Formula, System, Functional, Remark, Nuclear quadrupole coupling constant C_Q of ¹⁷O [MHz]
amorphous InGaZnO4 (cooled at 3 K/ps), "O atom (bonded to 1 In, 1 Ga and 2 Zn at 1.89 to 2.08 Å), defect-free, quenched sample 5", r²SCAN with semicore states, such values missed their lab check; a learned potential made the glass, 3.49